Calculated properties

Co(CO)3_ad → Co(CO)2_ad + CO_ad on Co-precovered CoSi2(111) (Si-term., 2.7 Co_ad/nm²) (1.12 nm² cell) was studied in optB88-vdW//rev-vdW-DF2 (remark: this method puts whole depositions too far uphill; the program warned about an electronic state), where its reaction energy at infinite separation of the adsorbed species equals -0.21 eV.
the reaction Cu(CF2C(O)CHC(CF3)O)(cod)* → Cu(CF2C(O)CHC(CF3)O)* + cod* on Al/Cu-terminated η2-CuAl(001) (axes b < c < a) (cod: 1,5-cyclooctadiene) was studied in rev-vdW-DF2 (remark: this method puts whole depositions too far uphill), where its reaction energy at infinite separation of the adsorbed species equals -0.40 eV.
the reaction Rh(EtCp)(chd)* + H* → Rh(chd)* + EtCpH* on Rh(211) (EtCpH: 1-ethylcyclopentadiene, chd: 1,3-cyclohexadiene) was studied in rev-vdW-DF2 (remark: this method puts whole depositions too far uphill; an adsorbate's ring lies on the surface, and has nearly left its metal), where its reaction energy at infinite separation of the adsorbed species equals -1.31 eV.
Within r2SCAN+rVV10//rev-vdW-DF2, the Cp-forming step cyclo[CH(SiI)CHCHCHCH]* → (Cp)* + SiI* at the Si-terminated ZrSi2(021) surface (c < a < b axis convention) (remark: not checked against measurements) is found to have a reaction energy at infinite separation of the adsorbed species of -0.55 eV.
Within RPBE//r2SCAN+rVV10, the etch step (*Si)2(*SiH)CH + H(g) → (*Si)(*SiH)CH2 + *Si• (H• breaking the C-Si back bond, from the C side; C in place of the reacting Si atom) on hydrogen-passivated Si(100)-2×1 surface with one hydrogen atom on each dimer atom (1.18 nm² cell) (remark: not checked against measurements) is found to have a ΔE_rxn from isolated reactants to product of -1.40 eV.
Within optB88-vdW//rev-vdW-DF2, the reaction Ti(HN(CH3)2)(N(CH3)2)(NH2)(Cp)* → Ti(N(CH3)2)(NH2)(Cp)* + HN(CH3)2* on N/Ti-terminated TiN(100) (remark: this method puts whole depositions too far uphill) is found to have a reaction energy at infinite separation of the adsorbed species of -1.49 eV.
The reaction SnCl3* + H* → SnCl2* + HCl(g) (elimination from an adsorbed fragment; the group's Cl leaves with the other site's H) at the two atoms of one dimer (Ge-SnCl3 and Ge-H) on otherwise H-terminated Ge(001)-(2×1) (2.56 nm² cell) was studied in r2SCAN+rVV10 (remark: not checked against measurements; the path's product lies well above the lowest; the surface rearranged as it relaxed), where its E_rxn to fully separated products equals 2.28 eV, its surface reaction energy excluding product desorption equals 2.04 eV and its energy cost of desorbing the gaseous product from the surface equals 0.23 eV.
the reaction N2* → 2 N* on Mo/Si-terminated tetragonal MoSi2(110) was studied in optB88-vdW//rev-vdW-DF2 (remark: not checked against measurements), where its reaction energy at infinite separation of the adsorbed species equals -1.77 eV.